First-principles data

trigonal Cd3ZnSe4 (cadmium zinc selenide) (space group P3m1)
functional: HSE06
calculated smallest direct gap: 1.711 eV

Fe2GaP (space group P21)
functional: PET-OMat-S (machine-learned potential)
shear modulus (Hill average): 85.13 GPa
Young's modulus (Hill average): 215.5 GPa
Poisson's ratio (Hill average): 0.266
longitudinal speed of sound in a polycrystal: 5.966 km/s
transverse speed of sound in a polycrystal: 3.370 km/s
elastic Debye temperature: 490.7 K